Calculated properties

r²SCAN predicts that a complex of an O monovacancy and a Si monovacancy in α-quartz SiO₂ (charge -2, atom: Si with 5 O at 1.65 to 1.83 Å, 1.8 Å from the defect) has a Si Bader charge q (ground state) of 3.24 e and a Bader charge difference Δq of Si (defective minus pristine crystal) of 0.01 e.